Q: What does DFT-PBEsol give for Hf substituting for Ti (site 3 of 3) in Ti3Ta2NbRu6 in Fmm2 (1 in 6)?
A: The density of states within about 0.4 eV of the Fermi level is 1.063 states/eV per atom.

Q: What does DFT-HSE06 give for Bi substituting for Cu in CuO in P42/mmc (1 in 16)?
A: The density of states within about 0.4 eV of the Fermi level is 0.361 states/eV per atom.

Task: estimate the DFT-PBEsol result for Mg2RhAl3 in R-3m.
Answer: density of states within about 0.4 eV of the Fermi level 0.358 states/eV per atom

Task: estimate the DFT-r2SCAN result for a bismuth substitutional on platinum (Bi_Pt) in L12-ordered CoPt3 (1 out of 24).
Answer: density of states within about 0.4 eV of the Fermi level 0.750 states/eV per atom, spin polarisation near the Fermi level -23.19 %, net spin moment of the cell 22.89 μB and largest spin moment on one atom 2.233 μB

Task: estimate the DFT (LDA) result for the neutral barium vacancy (V_Ba) (site 1 of 2) in 6H-BaFeO3 (calculated in a cell of 30 atoms).
Answer: density of states within about 0.4 eV of the Fermi level 0.406 states/eV per atom, spin polarisation near the Fermi level -0.93 %, net spin moment of the cell 21.12 μB and largest spin moment on one atom 3.481 μB

Task: estimate the rSCAN result for a gold substitutional on palladium (Au_Pd) in In1 Pd2 Pt1 in P4/mmm, No. 123 (25% Au substitution).
Answer: density of states within about 0.4 eV of the Fermi level 0.524 states/eV per atom

Q: What does AM05 give for Ge3 Ni2 Rh1 Sc3 in Amm2, No. 38?
A: The density of states within about 0.4 eV of the Fermi level is 0.537 states/eV per atom.

Task: estimate the DFT-PBEsol result for the neutral silicon vacancy (V_Si) (site 2 of 3) in Ni1 Pt3 Si4 Zr2 in P-4m2, No. 115 (calculated in a cell of 40 atoms).
Answer: density of states within about 0.4 eV of the Fermi level 0.491 states/eV per atom

Q: What does DFT-HSE06 give for a phosphorus substitutional on silicon (P_Si) (site 5 of 6) in C1 Si3 in P-1, No. 2 (1 out of 24)?
A: The density of states within about 0.4 eV of the Fermi level is 0.096 states/eV per atom.

Task: estimate the DFT-r2SCAN result for a germanium substitutional on silicon (Ge_Si) in P1 Pd4 Si1 in Fddd, No. 70 (1 out of 4).
Answer: density of states within about 0.4 eV of the Fermi level 0.535 states/eV per atom

Task: estimate the MS0 result for an iridium substitutional on platinum (Ir_Pt) in L10 PtMn (1 out of 16) (remark: doubtful: the run may have ended in a false, metastable or unconverged electronic or spin state).
Answer: density of states within about 0.4 eV of the Fermi level 0.516 states/eV per atom and largest spin moment on one atom 3.851 μB

Q: What does DFT-PBEsol give for In substituting for Ge in Mn3Ge in P63/mmc (25% In)?
A: The density of states within about 0.4 eV of the Fermi level is 1.273 states/eV per atom, the spin polarisation near the Fermi level is 39.83 %, the net spin moment of the cell is 16.86 μB and the largest spin moment on one atom is 1.474 μB.

Task: estimate the DFT-r2SCAN result for Ir substituting for Rh (site 3 of 3) in Y4Rh3Pd in P4/mmm (1 in 12).
Answer: density of states within about 0.4 eV of the Fermi level 0.484 states/eV per atom

Task: estimate the LAK result for Ge4 Mo3 Ru1 in R3, No. 146.
Answer: density of states within about 0.4 eV of the Fermi level 0.703 states/eV per atom

Task: estimate the DFT-r2SCAN result for a scandium substitutional on hafnium (Sc_Hf) in hafnium ditelluride in P63mc, No. 186 (1 out of 8).
Answer: density of states within about 0.4 eV of the Fermi level 0.192 states/eV per atom

Task: estimate the DFT-HSE06 result for a neutral Pd vacancy (4-fold site) in Pd5CuSe8 in I-4m2 (28-atom cell).
Answer: density of states within about 0.4 eV of the Fermi level 0.378 states/eV per atom

Q: What does r2SCAN+rVV10 give for Cd substituting for Mg in Mg2Rh2Al in P4/mbm (1 in 12)?
A: The density of states within about 0.4 eV of the Fermi level is 0.249 states/eV per atom.

Task: estimate the DFT-PBEsol result for Co8 Ir4 Ni1 Pt1 in C2, No. 5 (remark: doubtful: it relaxed to a cell whose proportions differ from the given one's by over 8%).
Answer: density of states within about 0.4 eV of the Fermi level 1.379 states/eV per atom, spin polarisation near the Fermi level -15.13 %, largest spin moment on one atom 1.615 μB and energy of mixing from Ir2Co4Pt and Ir2Co4Ni in the Imm2 structure -2.019 meV/atom

Task: estimate the HSE03 result for In3 Mg2 Pd4 in P-3m1, No. 164.
Answer: density of states within about 0.4 eV of the Fermi level 0.320 states/eV per atom

Q: What does rev-vdW-DF2 give for the neutral aluminum vacancy (V_Al) in Al2 Cu3 Y1 in P6/mmm, No. 191 (calculated in a cell of 54 atoms)?
A: The density of states within about 0.4 eV of the Fermi level is 0.480 states/eV per atom.

Q: What does r2SCAN+rVV10 give for a cadmium substitutional on copper (Cd_Cu) in Cu1 Ir1 Mg2 O6 in R3, No. 146 (1 out of 4)?
A: The density of states within about 0.4 eV of the Fermi level is 0.566 states/eV per atom.

Task: estimate the r2SCAN+SOC result for the (11-20) face of ordered ScTe0.5S0.5 in P63/mmc, No. 194 (d_slab = 9.5 Å).
Answer: density of states within about 0.4 eV of the Fermi level 0.560 states/eV per atom

Q: What does DFT-PBEsol give for neutral hydrogen in an interstitial position (H_i) in Fe4 Mn1 O8 Zn1 in F-43m, No. 216 (calculated in a cell of 28 atoms)?
A: The density of states within about 0.4 eV of the Fermi level is 0.627 states/eV per atom, the spin polarisation near the Fermi level is -74.19 %, the net spin moment of the cell is 19.01 μB and the largest spin moment on one atom is 3.617 μB.

Task: estimate the DFT (LDA) result for a lithium substitutional on germanium (Li_Ge) in inverse Heusler Fe2CoGe (1 out of 8).
Answer: density of states within about 0.4 eV of the Fermi level 0.800 states/eV per atom, spin polarisation near the Fermi level -3.08 %, net spin moment of the cell 36.66 μB and largest spin moment on one atom 2.520 μB